compound  symmetry  system  theory  remark  result  expt.
TiAg2  No. 139  at 9 GPa  AM05  -  cell volume per atom 15 Å^3/atom  -
AlBNSb  No. 25  -  PBE+D3(BJ)  -  electronic density of states near the Fermi level (within about 0.2 eV) 0.244 states/eV per atom; Fermi-surface average of vF 7.276 10⁵ m/s  -
In2GaAlP4  No. 1  P1 order with 50% unlike pairs  SevenNet-l3i5+D3(BJ) (machine-learned potential)  -  cell volume per atom 23 Å^3/atom  -
YNbCoZn  No. 38  -  GGA-PBE  -  electronic density of states near the Fermi level (within about 0.2 eV) 0.814 states/eV per atom; Fermi-surface average of vF 2.643 10⁵ m/s  -
manganous bromide  No. 164  -  DFT-LDA  not the ground state  maximum site-projected spin moment 4.276 μB  ordered moment 5 μB (CdI2 type, for Mn)
Gd2EuO3  Imm2  -  HSE03  -  maximum site-projected spin moment 6.816 μB  -
ScPb2NbO6  Amm2  +2% biaxial strain in the (001) plane  LAK  -  strain energy Es 8.041 meV per atom; half-trace of the in-plane stress tensor (compression negative) 4.587 GPa  -
Mn2FeCuSb2  No. 160  -  SCAN  -  electronic density of states near the Fermi level (within about 0.2 eV) 0.574 states/eV per atom; spin polarisation in the vicinity of the Fermi level -16.93 %; maximum site-projected spin moment 4.004 μB  -